First-principles data

mBEEF gives monoclinic BaN3Cl (P21/m, No. 11) (remark: doubtful) a hole mass (harmonic mean over directions) of 6.416 m_e.